{"compound": "CoNi2Cu2", "space_group": "R3m", "system": "at 10 GPa", "method": "DFT-PBEsol", "cell parameter a [Å]": 2.431, "c-axis lattice parameter [Å]": 30.03, "mass per unit volume [g/cm³]": 9.831, "average nearest-neighbor distance ⟨dNN⟩ [Å]": 2.415, "smallest first-neighbour distance of cobalt [Å]": 2.390, "maximum first-shell bond length around cobalt [Å]": 2.476}